tetragonal BaMn₂P₂O₈ (space group I4₁/acd) was studied in r2SCAN+U, where its electrons per atom (filled shells, O 2p) equals 5.1 and its band centre from the valence band top (filled shells, O 2p) equals -3.76 eV. rhombohedral Ca₃SbO₆ (space group R3̄) was studied in DFT (r2SCAN), where its net moment equals 0.10 μB/atom. Within r2SCAN+rVV10, trigonal Cu₂BaGeSe₄ (space group P3₁21) is found to have an elastic constant (C11) of 88.1 GPa, an elastic constant (C12) of 33.3 GPa, an elastic constant (C13) of 36.7 GPa, an elastic constant (C33) of 93.2 GPa, an elastic constant (C44) of 27.2 GPa and an elastic constant (C14) of 0.5 GPa. Within r2SCAN+rVV10, monoclinic C₁₀H₇BrN₂ (space group P2₁/c) is found to have an electrons per atom (filled shells, C 2p) of 2.7, a band centre from the valence band top (filled shells, C 2p) of -5.25 eV, an electrons per atom (filled shells, H 1s) of 0.6, a band centre from the valence band top (filled shells, H 1s) of -6.47 eV, an electrons per atom (filled shells, N 2p) of 3.5 and a band centre from the valence band top (filled shells, N 2p) of -4.95 eV. tetragonal ZnCdMg₃₀O₃₂ (space group P4/mmm) was studied in DFT (r2SCAN), where its mean Bader basin volume (Mg) equals 4.5 Å³, its mean Bader basin volume (Cd) equals 12.3 Å³, its mean Bader basin volume (Zn) equals 8.4 Å³ and its mean Bader basin volume (O) equals 14.0 Å³. Within r2SCAN+rVV10, Cs2BeBr4 (space group P21/m) is found to have an electrons per atom (filled shells, Cs 5p) of 6.0, a band centre from the valence band top (filled shells, Cs 5p) of -6.64 eV, an electrons per atom (filled shells, Br 4p) of 5.5 and a band centre from the valence band top (filled shells, Br 4p) of -1.22 eV. Within DFT (r2SCAN), ZrMnFe (space group Pm) is found to have a mean Bader basin volume (Zr) of 15.2 Å³, a mean Bader basin volume (Mn) of 15.6 Å³ and a mean Bader basin volume (Fe) of 15.9 Å³. monoclinic NbYCa₂O₆ (space group C2/m) was studied in DFT (r2SCAN), where its bulk over shear modulus equals 2.04, its longitudinal sound speed equals 7.54 km/s, its transverse sound speed equals 4.11 km/s, its mean sound speed equals 4.58 km/s, its Debye temperature equals 576 K and its minimum lattice thermal conductivity equals 1.6 W/(m K). monoclinic Cs₆IBr₅ (space group C2/m) was studied in r2SCAN+rVV10, where its energy of formation equals -1.97 eV/atom. Within r2SCAN+rVV10, monoclinic C₈H₄Cl₂S₈ (space group C2/m) is found to have a permittivity at 633 nm (ε1) of 3.3 and a permittivity at 633 nm (ε2) of 0.77. monoclinic Ga₅Zn₂La₅ (space group C2/m) was studied in DFT (r2SCAN), where its resistivity times mean free path along worst axis equals 34.6 ×10⁻¹⁶ Ω m². monoclinic AgBa₅ (space group C2/m) was studied in DFT (r2SCAN), where its largest spin moment within a sphere equals 0.08 μB. Within DFT (r2SCAN), Sc3RhPd2 (space group P4/mmm) is found to have an interband ε2 (0.5 eV) of 46, an interband ε2 (0.75 eV) of 30, an interband ε2 (1 eV) of 18, an interband ε2 (1.25 eV) of 10, an interband ε2 (1.5 eV) of 7.7 and an interband ε2 (2 eV) of 7.4. Within DFT (r2SCAN), monoclinic ZnBi₂S₄ (space group C2/m) is found to have an electron mass (along b) of 0.22 m_e, an electron mass (along c) of 0.32 m_e and an electron mass (normal to the bc plane) of 1.5 m_e. Within r2SCAN+rVV10, monoclinic Gd₄Se₃S₄ (space group C2/m) is found to have a Curie Weiss temperature of -20 K. Within DFT (r2SCAN), monoclinic Fe₁₂Er₂P₇ (space group Pm) is found to have a shear modulus of 78.9 GPa, a Young's modulus of 195 GPa, a Poisson ratio of 0.23, a density of 7.63 g/cm³, a hydrostatic bulk modulus of 122 GPa and a universal anisotropy index of 0.27. Within DFT (r2SCAN), Ca2Zn12Al5 (space group R-3m) is found to have an interband ε2 (3 eV) of 15 and an interband ε2 (5 eV) of 3.4. cubic Hg₄K₃F₁₂ (space group Im3̄) was studied in DFT (r2SCAN), where its field gradient Vzz (K) equals -2.12 ×10²¹ V/m², its field gradient's asymmetry (K) equals 0.62, its quadrupole coupling size (K) equals 3.09 MHz, its highest NQR line (K) equals 1.64 MHz, its field gradient Vzz (F) equals 14.3 ×10²¹ V/m² and its field gradient's asymmetry (F) equals 0.06. monoclinic AlCo₄Y₄ (space group C2/m) was studied in DFT (r2SCAN), where its largest spin moment within a sphere equals 1.38 μB. cubic ordered W₀.₅Mo₀.₅Mn₂ (space group F4̄3m) was studied in DFT (r2SCAN), where its net moment equals 0.00 μB/atom. Within DFT (r2SCAN), orthorhombic PaRb₃O₄ (space group Cmmm) is found to have a mean Bader basin volume (Rb) of 26.1 Å³, a mean Bader basin volume (Pa) of 16.8 Å³ and a mean Bader basin volume (O) of 16.9 Å³. Within r2SCAN+rVV10 shifted to the HSE06 gap, rhombohedral MgSrTe₂ (space group R3̄m) is found to have a refractive index at 589 nm (across c) of 2.78 and a refractive index at 589 nm (along c) of 2.82. Within DFT (r2SCAN), tetragonal AuCoNb₂ (space group P4/mmm) is found to have a width of hyperbolic range of 0.00 eV and a mean interband ε2 from 800 to 2500 nm of 43. Within DFT (r2SCAN), V6MnAl (space group Pm-3) is found to have a colour CIELAB (L*) of 83, a colour CIELAB (a*) of 1, a colour CIELAB (b*) of 6 and a colour CIELAB (C*) of 6.